First-principles data

FeAl2O4 in I41/amd
functional: r2SCAN+U
density: 4.26 g/cm³
energy above competing phases: -7 meV/atom
experiment: FeAl2O4 (hercynite, Fd-3m): density = 4.3 g/cm³

CaZr20Nb6N27 in #166
functional: DFT-r2SCAN
density: 7.30 g/cm³
energy above competing phases: 64 meV/atom
cohesive energy: 6.99 eV/atom
states at Fermi level: 0.32 per eV per atom